Simulation summary

Zn_6 cluster on α-cristobalite SiO$_2$(101) (2.4 OSiMe3/nm², 2.4 OH/nm²), lowest-energy structure found, unreacted with the surface by rev-vdW-DF2 (remark: the same calculation in r2SCAN+rVV10 missed its lab check; an atom lies within the surface; may include a change of the surface itself; includes the cost of raising sunken adatoms to the surface) => E$_b$ = [n E$_{adatom}$/slab − E$_{cluster}$/slab − (n − 1) E$_{slab}$]/n 0.10 eV, single-atom removal energy, referenced to an isolated adatom on the surface 0.14 eV
3-atom Ir cluster on bare C54 TiSi$_2$, (001) face, lowest-energy configuration found, surface reaction allowed by RPBE (remark: the same calculation in r2SCAN+rVV10 missed its lab check; may include a change of the surface itself; it reacts with the surface, and a lower structure may well be missing; the thin slab distorts; the surface is metastable, as it has a lower form) => E$_b$ = [n E$_{adatom}$/slab − E$_{cluster}$/slab − (n − 1) E$_{slab}$]/n -0.35 eV, energy per atom relative to the bulk metal -1.22 eV
a 3-atom Al cluster on β-Si3N4(10-10) with 4.5 NH2 and 4.5 NH per nm², lowest form found, unreacted with the surface by DFT-PBEsol (remark: the same calculation in r2SCAN+rVV10 missed its lab check; may include a change of the surface itself; the flat form isn't level) => E$_b$ = [n E$_{adatom}$/slab − E$_{cluster}$/slab − (n − 1) E$_{slab}$]/n 0.98 eV
In_4 on F-terminated TiN(111), F filling every site of the next N layer, lowest-energy structure found, unreacted with the surface by DFT-PBEsol (remark: the same calculation in r2SCAN+rVV10 missed its lab check; an idealized termination) => E$_b$ = [n E$_{adatom}$/slab − E$_{cluster}$/slab − (n − 1) E$_{slab}$]/n 0.52 eV, E$_{bind}$ per atom, free-atom reference (positive = stable) 1.44 eV, dissociation energy into adsorbed 2-atom and 2-atom clusters 1.80 eV